At the r2SCAN+rVV10 level, the orthorhombic BaPd(010)/cubic BeS(110) interface shows a shortest distance across of 3.15 Å and an interface dipole of -1.30 eV.
At the r2SCAN+rVV10 level, InMg2SbO6 in R3, #146 (partner: Ag(001), face: (1 0 0)) shows a work of adhesion to Ag(001) by r2SCAN+rVV10 of 1.40 J/m² and a wetting ratio with Ag(001) by r2SCAN+rVV10 of 0.55.
According to r2SCAN+rVV10, the tetragonal CdAs2(100)/rhombohedral Al2O3(01-12) interface, lattice match 2 has a work of separation of 0.703 J/m², a shortest distance across of 2.35 Å and an interface dipole of 0.438 eV.
According to r2SCAN+rVV10, the cubic SrTl(100)/orthorhombic Ca2Ge(001) interface (remark: this method failed a lab check: work of separation) has a work of separation of 1.39 J/m².